crystal  space group  theory  mean distance from Cr to its 12 nearest neighbours [Å]  mean distance from V to its 12 nearest neighbours [Å]
Ni₁₀CrV  No. 12  GGA-PBEsol  2.449  2.454